Simulation summary

Crystal, Case, Method, Remark, Result
diamond(110):H, "neutral P atom on C's site, lateral cell area of 1.07 nm²", r2SCAN+rVV10, a carrier lies partly on the slab's underside, "Bader charge of the P atom (in the top atomic layer) 1.87 e; Bader charge of the P atom (in the top atomic layer, without that site's H) 1.67 e"
H-covered GaN(0001)-2×2 with N adatoms, "neutral P atom on N's site, 1.05 nm² cell", r2SCAN+rVV10, -, Bader charge of the P atom (in an adatom's place) -0.18 e; Bader charge of the P atom (in the second atomic layer) -0.96 e; Bader charge of the P atom (in the fourth atomic layer) -1.10 e; Bader charge of the P atom (in the sixth atomic layer) -1.11 e